Computed values

amorphous HfO2 with 6.7 OH per 100 Å² of surface, reaction [C4H9S]* + LaCp3 → C5H5* + [C4H9S]La(C5H5)2* (LaCp3 = tris(cyclopentadienyl)lanthanum) at a full inhibitor layer of butanethiol (bound by BuSH + OH* → C4H9S* + H2O; 3.3 per nm²), 1.19 nm² cell, gas at 10 Pa by transition-state theory on ωB97M-V//r²SCAN+rVV10 (remark: not checked against measurements; an unconfirmed saddle; in the adsorbed product the ligand only bridges to the surface; one patch of a glass that a learned potential made; the product can fall back, so it assumes a further step that takes 1 s; with estimated vibrations) → log10 of the net rate per site in s⁻¹, ignoring competing reactions (150 °C) -8.4, log10 of the net rate per site in s⁻¹, ignoring competing reactions (250 °C) -7.6, log10 of the net rate per site in s⁻¹, ignoring competing reactions (350 °C) -8.8
bare Ru(0001), reaction Ru(tmm)(CO)3 → Ru(tmm)(CO)2* + CO* (Ru(tmm)(CO)3 = tricarbonyl(trimethylenemethane)ruthenium) at a full inhibitor layer of dichlorodimethylsilane (bound by SiMe2Cl2 → SiC2H5Cl2* + ½ H2; 2.5 per nm²), less one molecule per cell,, 1.57 nm² cell by r²SCAN+rVV10 (remark: not checked against measurements; the inhibitors move aside, over an unknown barrier) → transition-state energy (relative to the separated reactants) -3.99 eV, shift of the transition-state energy by the inhibitor (inhibited less uninhibited surface, each at its best site) -0.05 eV, reaction energy (from the separated reactants to the adsorbed products) -4.12 eV
amorphous Al2O3 with 7.2 OH per nm², reaction O-H* + WOCl4 → O-WOCl3* + HCl at a full inhibitor layer of (dimethylamino)trimethylsilane (bound by SiMe3(NMe2) + H* → SiC3H9* + C2H7N; 2.7 per nm²), 1.11 nm² cell by r²SCAN+rVV10 (remark: not checked against measurements; one patch of a glass that a learned potential made; the slab has a lower form) → transition-state energy (relative to the separated reactants) 0.63 eV, activation barrier (from the adsorbed state) 1.33 eV, shift of the transition-state energy by the inhibitor (inhibited less uninhibited surface, each at its best site) 2.01 eV, reaction energy (from the separated reactants to the adsorbed products) 0.36 eV, reaction energy (from the separated reactants to the separated products) 0.37 eV
Ge(100)-(2×1):H with one H per dimer atom, RuO4 adsorbed, 1.28 nm² cell by transition-state theory on rev-vdW-DF2//r²SCAN+rVV10 (remark: not checked against measurements; an electron probably moves on adsorption) → Arrhenius activation energy of molecular desorption (250 °C) 0.40 eV, log10 of the rate constant of molecular desorption in s⁻¹ (150 °C) 10.4, log10 of the rate constant of molecular desorption in s⁻¹ (250 °C) 11.4, log10 of the rate constant of molecular desorption in s⁻¹ (350 °C) 12.0, log10 of the rate constant of molecular desorption in s⁻¹ (450 °C) 12.4